DFT results

Compound  Space group  Method  Result
chromium platinum boride (Cr3PtB3)  Cmcm  DFT (r2SCAN)  elastic constant C44 155 GPa; elastic constant C55 190 GPa; elastic constant C66 164 GPa
scheelite-type NdAsO4  -  DFT (r2SCAN)  elastic constant C16 -28.7 GPa
CaMnNiP2  I-4m2  DFT (r2SCAN)  elastic constant C11 198 GPa; elastic constant C12 31.6 GPa; elastic constant C13 51.2 GPa; elastic constant C33 106 GPa; elastic constant C44 72.7 GPa; elastic constant C66 53.6 GPa
AgMoTeO6  P-31c  DFT (r2SCAN)  elastic constant C11 214 GPa; elastic constant C12 151 GPa; elastic constant C13 29.7 GPa; elastic constant C33 62.5 GPa; elastic constant C44 8.7 GPa; elastic constant C15 -0.1 GPa
La-Y-Al compound La3Y3Al22  Cm  DFT (r2SCAN)  elastic constant C46 0.1 GPa
Hf-Ir-Ga compound Hf2IrGa3  Cm  DFT (r2SCAN)  elastic constant C11 257 GPa; elastic constant C12 115 GPa; elastic constant C13 91.2 GPa; elastic constant C22 226 GPa; elastic constant C23 133 GPa; elastic constant C33 205 GPa
BaSr3Cu2  C2/m  r2SCAN+rVV10  elastic constant C46 -1.7 GPa
V-Ni-Rh compound V3Ni2Rh3  Pmmm  DFT (r2SCAN)  elastic constant C44 150 GPa; elastic constant C55 166 GPa; elastic constant C66 158 GPa
strontium niobium oxide (Sr4Nb3O10)  I4/mmm  DFT (r2SCAN)  elastic constant C11 323 GPa; elastic constant C12 75.4 GPa; elastic constant C13 96.3 GPa; elastic constant C33 296 GPa; elastic constant C44 62.2 GPa; elastic constant C66 58.3 GPa
La-Ti-Pd compound LaTiPd6  P4/mmm  DFT (r2SCAN)  elastic constant C11 215 GPa; elastic constant C12 114 GPa; elastic constant C13 112 GPa; elastic constant C33 214 GPa; elastic constant C44 62.9 GPa; elastic constant C66 72.1 GPa
La4SbSeS2  P2/m  r2SCAN+rVV10  elastic constant C46 26.5 GPa
C11H10Cl2CuIN2S2  P-1  r2SCAN+rVV10  elastic constant C44 4.4 GPa; elastic constant C55 5.0 GPa; elastic constant C66 6.8 GPa; elastic constant C14 -0.9 GPa; elastic constant C15 -1.3 GPa; elastic constant C16 2.3 GPa
yttrium tin telluride (YSnTe3)  C2/m  r2SCAN+rVV10  elastic constant C44 2.7 GPa; elastic constant C55 17.6 GPa; elastic constant C66 27.9 GPa; elastic constant C15 -2.9 GPa; elastic constant C25 -1.1 GPa; elastic constant C35 13.4 GPa
Sc-Pt-Sn compound ScPt2Sn  P6_3/mmc  DFT (r2SCAN)  elastic constant C11 257 GPa; elastic constant C12 141 GPa; elastic constant C13 106 GPa; elastic constant C33 219 GPa; elastic constant C44 41.4 GPa
barium vanadium fluoride (BaVF6)  P-1  r2SCAN+U  elastic constant C11 52.6 GPa; elastic constant C12 38.8 GPa; elastic constant C13 33.3 GPa; elastic constant C22 60.3 GPa; elastic constant C23 28.3 GPa; elastic constant C33 59.7 GPa
Sb2SeS2  C2/m  r2SCAN+rVV10  elastic constant C46 8.8 GPa
copper platinum sulfide (CuPt2S4)  P2/m  DFT (r2SCAN)  elastic constant C46 -0.8 GPa
C18H12N2NiS2  P2_1/c  r2SCAN+rVV10  elastic constant C46 1.9 GPa
strontium gallium antimonide (Sr5Ga2Sb)  I4/mcm  DFT (r2SCAN)  elastic constant C11 53.5 GPa; elastic constant C12 16.0 GPa; elastic constant C13 21.2 GPa; elastic constant C33 37.8 GPa; elastic constant C44 23.6 GPa; elastic constant C66 23.7 GPa
strontium hafnium zirconium arsenide (Sr2HfZrAs4)  P2/m  DFT (r2SCAN)  elastic constant C44 61.6 GPa; elastic constant C55 61.2 GPa; elastic constant C66 49.8 GPa; elastic constant C15 -20.7 GPa; elastic constant C25 20.8 GPa; elastic constant C35 0.1 GPa
Fe2(PO4)Cl  C2/c  r2SCAN+U  elastic constant C11 167 GPa; elastic constant C12 92.1 GPa; elastic constant C13 61.1 GPa; elastic constant C22 134 GPa; elastic constant C23 75.5 GPa; elastic constant C33 116 GPa
LaBr2Cl  P2_1/m  r2SCAN+rVV10  elastic constant C46 1.1 GPa
rhodium platinum germanide (RhPtGe2)  P2_1/m  DFT (r2SCAN)  elastic constant C44 83.0 GPa; elastic constant C55 98.0 GPa; elastic constant C66 85.6 GPa; elastic constant C15 0.5 GPa; elastic constant C25 -2.8 GPa; elastic constant C35 1.8 GPa
SnTe  Cmcm  r2SCAN+rVV10  elastic constant C11 79.8 GPa; elastic constant C12 3.0 GPa; elastic constant C13 44.9 GPa; elastic constant C22 51.2 GPa; elastic constant C23 -1.8 GPa; elastic constant C33 74.0 GPa